Computed values

formula; symmetry; system; functional; remark; result
HfZr3N; Pm-3m, No. 221; -; DFT-LDA; without LO-TO splitting; highest optical phonon frequency at Γ 512 cm^-1
CdHg5S2Se4; P1, No. 1; +0.5% (001) biaxial strain; PET-MAD-S 1.6 (machine-learned potential); without LO-TO splitting; highest optical phonon frequency at Γ 254 cm^-1
Mg4NiTl; I422; -; r²SCAN; -; "mass density 4.958 g/cm³; avg. NN distance rNN 2.785 angstrom; cell parameter a 6.789 angstrom; c lattice constant 5.236 angstrom; Ni-site bond length averaged over the 10 nearest neighbours 2.818 angstrom"
Pb6Se5Te; C2/m, No. 12; -; GGA-PBEsol; -; computed direct gap Eg,dir 0.235 eV